Simulation summary

According to DFT (r2SCAN), TaTiAl6 (Cmmm) (remark: doubtful: it includes the strain energy of another functional's geometry) has an energy relative to the composition-weighted average of TiAl<sub>3</sub> and TaAl<sub>3</sub> in their I4/mmm forms of -4.677 meV/atom.